When Y2AlB2 (Cmmm) is calculated with r2SCAN, the ΔHf is -0.50 eV/atom.

We ran r2SCAN on Hf4ZnGa3 (Pmm2) and found that its ΔHf is -0.50 eV/atom.